{"compound": "CuCN", "space_group": "No. 183", "system": "-1.2% (11-20) biaxial strain", "method": "HSE06", "calculated bandgap energy [eV]": 3.02}
{"compound": "Hg2ZnS2Se", "space_group": "I4mm", "method": "HSE06", "calculated bandgap energy [eV]": 0.00}
{"compound": "ordered YSe0.8S0.2", "space_group": "No. 139", "method": "PET-OMAD-S (machine-learned potential)", "bulk modulus K [GPa]": 86}
{"compound": "Cu2AgInTiSe4", "space_group": "No. 111", "method": "TPSS", "electron band mass [m_e]": 0.82}